Simulation summary

When Ni₆HgIn₅ (Pmm2, No. 25) is calculated with r2SCAN+rVV10, the largest principal value of the plasma frequency tensor is 7.19 eV and the plasma frequency anisotropy (ωp,max − ωp,min) is 4.75 eV. We ran r2SCAN+rVV10 on Mo3Te4 (R-3) and found that its largest principal value of the plasma frequency tensor is 1.27 eV and its plasma frequency anisotropy (ωp,max − ωp,min) is 0.45 eV. When Sr₃Pt₂Bi₂I (P6₃/mmc, No. 194) is calculated with r2SCAN+rVV10, the largest principal value of the plasma frequency tensor is 3.33 eV and the ratio of the second-smallest to the smallest plasma frequency is 8.0. We ran r2SCAN+rVV10 on ordered Ta₀.₅Nb₀.₅Te₂ (P2/m, No. 10) and found that its largest principal value of the plasma frequency tensor is 4.17 eV and its mean in-plane plasma energy ħω_p is 4.06 eV. When Y₂Ni₂I (P6₃/mmc, No. 194) is calculated with r2SCAN+rVV10, the largest principal value of the plasma frequency tensor is 2.47 eV and the ratio of the second-smallest to the smallest plasma frequency is 2.4. We ran r2SCAN+rVV10 on LuHf₂Ru₃Si₃ (Ama2, No. 40) and found that its largest principal value of the plasma frequency tensor is 5.68 eV and its plasma frequency anisotropy (ωp,max − ωp,min) is 4.24 eV. When Au₃Zn (R2) is calculated with r2SCAN+rVV10, the largest principal value of the plasma frequency tensor is 4.97 eV and the plasma frequency anisotropy (ωp,max − ωp,min) is 0.44 eV. We ran r2SCAN+rVV10 on ThPd₂ (I4/mmm, No. 139) and found that its largest principal value of the plasma frequency tensor is 5.23 eV and its plasma frequency anisotropy (ωp,max − ωp,min) is 1.98 eV. When PdPt₂In₂Sn (Cmmm, No. 65) is calculated with r2SCAN+rVV10, the largest principal value of the plasma frequency tensor is 7.65 eV and the plasma frequency anisotropy (ωp,max − ωp,min) is 3.93 eV. When BaMgRh₂H₄ (P4/mmm, No. 123) is calculated with r2SCAN+rVV10, the largest principal value of the plasma frequency tensor is 6.31 eV and the plasma frequency anisotropy (ωp,max − ωp,min) is 2.66 eV. When 4Hb-TaS2 (P63/mmc) is calculated with r2SCAN+rVV10, the largest principal value of the plasma frequency tensor is 4.26 eV and the plasma frequency anisotropy (ωp,max − ωp,min) is 3.28 eV. We ran r2SCAN+rVV10 on HfTaHg₅Te (P4/nmm, No. 129) and found that its largest principal value of the plasma frequency tensor is 3.81 eV and its plasma frequency anisotropy (ωp,max − ωp,min) is 2.67 eV.